DFT results

Calculations on diiodine pentoxide in P2_1/c, No. 14 with r2SCAN+D4 yield a minimum optical phonon frequency at q = 0 of 40 cm⁻¹, a frequency of the highest optical mode at the Γ point (LO–TO splitting included) of 849 cm⁻¹ and a minimum eigenvalue of the static dielectric tensor of 9.49.
Calculations on Cs2NaGaSb2 in Ibam, No. 72 with r2SCAN+rVV10 yield a minimum optical phonon frequency at q = 0 of 46 cm⁻¹ and a frequency of the highest optical mode at the Γ point (LO–TO splitting included) of 191 cm⁻¹.